Simulation summary

Compound  System  Functional  Remark  Result
threefold-coordinated Si atom with one dangling bond and three Si neighbours, near the interface between HfSiO4 and Si(001)  0.5 Å into the Si from interface 2, the lower (001) face of Si against HfSiO4, total charge 0, reaction: Si-F + H2O → Si-OH + HF  HISS  one path at one site in one model; an end point may not be fully relaxed; not checked against measurements  E_a,fwd 0.63 eV; E_a,rev 0.67 eV; energy of reaction (final minus initial state) -0.04 eV
dangling bond on Si bonded to two C and one O, near the interface between SiO2 and the underlying 3C-SiC(001)  0.8 Å into the 3C-SiC from interface 1, total charge 0, reaction: Si• + H2 → Si-H + H  RPBE  one path at one site in one model; the reactants have a lower arrangement; no saddle lies above both ends; the same calculation in HSE06 missed its lab check  E_a,fwd 0.87 eV
Si dangling bond bonded to two O atoms and one Si atom near the interface between SiO2 and Si(110)  1.4 Å into the amorphous SiO2 from interface 1, total charge 0, reaction: Si-H + HCl → Si-Cl + H2  DFT-HSE06  one path at one site in one model; not checked against measurements  E_a,fwd 1.34 eV